Calculated properties

compound; symmetry; functional; result
BiAuKRb; Ama2; r2SCAN; hole effective mass (harmonic mean over directions) 1.127 m_0
bismuth telluride (Bi2Te3); C2/m; r²SCAN+D3(BJ); ω_max(Γ) of the simulation cell 147.6 cm^-1